Calculated properties

[DD-PBE0 on HSE06 geometries] Si-I, Ga(Si)–Se(Si) pair, charge 0, spin 1/2, about C3v symmetry, nucleus: Si with 4 Si at 2.36 Å, 5.84 Å from the atom with the most spin, mean of 3 alike (remark: probably depends on the cell's size; the isotropic part lacks core polarization): isotropic ²⁹Si hyperfine coupling a = -17.2 MHz, axial ²⁹Si hyperfine coupling b (A∥ = a + 2b) = -0.27 MHz
[DD-PBE0 on HSE06 geometries] 4H-SiC [No. 186], B(C)–Ge(Si) pair, 4H polytype, charge +1, spin 1, on the hexagonal site of Si and the quasi-cubic site of C, about C1 symmetry, nucleus: Si with 3 C at 1.88 to 1.89 Å and 1 B at 1.93 Å, 1.93 Å from the atom with the most spin (remark: the ground state is unsure; the isotropic part lacks core polarization): isotropic ²⁹Si hyperfine coupling a = 15.4 MHz, axial ²⁹Si hyperfine coupling b (A∥ = a + 2b) = 0.34 MHz
[r2SCAN on HSE06 geometries] beta-Si3N4 [P63/m], Hf on Si's site next to Si on N's site, charge 0, spin 1/2, on the N site with 3 Si at a mean 1.74 Å, about C1 symmetry, nucleus: Si with 4 N at 1.71 to 1.73 Å, 5.14 Å from the atom with the most spin (remark: the isotropic part lacks core polarization): isotropic ²⁹Si hyperfine coupling a = -12.4 MHz, axial ²⁹Si hyperfine coupling b (A∥ = a + 2b) = -0.93 MHz